Computed values

With RPBE, we obtain for a single Re adatom on bare C54-TiSi2(001) (unreacted with the surface) (remark: the same calculation in r2SCAN+rVV10 missed its lab check; rests on an intact structure that is metastable against reacting with the surface; the thin slab distorts; the surface is metastable, as it has a lower form) an adatom adsorption energy vs. free atom, sign chosen so that positive means bound of 4.99 eV.
With DFT (PBEsol), we obtain for a single Rh adatom on α-cristobalite SiO2(101) with 4.9 NH2 per nm² (unreacted with the surface) (remark: the same calculation in r2SCAN+rVV10 missed its lab check; the surface is metastable, as it has a lower form) an adatom adsorption energy vs. free atom, sign chosen so that positive means bound of 2.98 eV.
With r2SCAN+rVV10, we obtain for a lone Zn adatom on pristine Ge(100) (asymmetric dimers, p(2×2) periodicity) (unreacted with the surface) (remark: this method missed its lab check) an adatom adsorption energy vs. free atom, sign chosen so that positive means bound of 1.25 eV.
With DFT (PBEsol), we obtain for a single Zn adatom on Si(100)-(2×1):H (1 H per Si dimer atom) (unreacted with the surface) (remark: the same calculation in r2SCAN+rVV10 missed its lab check) an adatom adsorption energy vs. free atom, sign chosen so that positive means bound of 0.37 eV.